According to r²SCAN, the Ba-Sr-Au compound BaSr₂Au₄ [I4̄2d, #122] has a formation energy of -0.76 eV atom⁻¹.